First-principles data

Compound; Space group; Case; expt.; Theory; Remark; Result
Sn3BaO4; Cm; -; -; rev-vdW-DF2; -; theoretical smallest direct gap 0.913 eV
Al2BiLaO6; P-3m1; -; -; MACE-MPA-0+D3(BJ) (machine-learned potential); -; bulk modulus 157 GPa
zinc-blende ZnO; -; at 3 GPa; ZnO (zinc blende, F-43m) at ambient pressure: band gap = 3.27 eV; GW (G₀W₀@PBE); -; theoretical smallest direct gap 1.723 eV
CdLi2SiO4; C2221; -; -; HSE06@PBE; -; theoretical smallest direct gap 4.424 eV
open-framework silicon (Si24); Cmcm; (100)-plane biaxial strain: +3%; unstrained Si (phase not stated): electron mass = 0.19 m_e (smallest effective mass); GGA-PBE; -; electron effective mass 0.29 electron masses
Ga3PbCo3Mn; R3; (0001)-plane biaxial strain: +2%; -; GGA-PBEsol; -; strain normal to the (0001) plane -2.651 %
ordered WS1.75Se0.25; P3m1; (0001)-plane biaxial strain: +1%; -; PBE+D3(BJ); -; strain normal to the (0001) plane -0.326 %
magnesium metastannate; R32; ε_[11-20] = +1.2%, uniaxial; -; PET-OMat-S (machine-learned potential); -; volume 11.8 Å³ per atom
Pt3La4O10; I4/mmm; -; -; GGA-PBE; doubtful: it includes the strain energy of another functional's geometry; formation energy -1.78 eV per atom
Be; P63/mmc; -; bulk modulus = 114.4 GPa (hcp, 298 K, self-consistent average of single-crystal elastic constants); rev-vdW-DF2; -; bulk modulus 121 GPa
MgAl2ZrO6; R32; at 1.5 GPa; -; GGA-PBE; -; "lattice constant a 5.136 Å; lattice constant c 12.60 Å; density 4.594 g/cm³; mean distance to the nearest neighbour 1.919 Å; shortest distance from O to its first shell of neighbours 1.883 Å; longest distance from O to its first shell of neighbours 2.014 Å"
GaCuAg; R3m; -; -; GGA-PBEsol; doubtful; density of states within about 0.2 eV of the Fermi level 0.304 states/eV per atom